Q: What does PBEsol give for Ta₃Ni₄ (space group I4/mmm, no. 139)?
A: The bulk modulus is 233 GPa.